optB86b-vdW predicts that polar α-In₂Se₃-type monolayer Ga₂Se₃ carrying a GaSe-type AlSe monolayer on top (1×1 on 1×1 cells, the polar layer strained to fit, as the polar layer's dipole switches from away from GaSe-type AlSe to toward it) (remark: not checked against measurements) has a change in the electrostatic potential step (vacuum above minus below) of 2.188 V and a change in the mean electrostatic potential at GaSe-type AlSe's atoms relative to the polar layer's of 1.054 V.
HSE06-D3(BJ) on r2SCAN+rVV10 geometries gives a ZrSe₂ monolayer on a polar CuBiP₂Se₆ monolayer (polar dipole away from ZrSe₂ → toward ZrSe₂, √3×√3 on 1×1 rotated 30°, polar layer strained) (remark: not checked against measurements) a change in the electrostatic potential step (vacuum above minus below) of 0.559 V.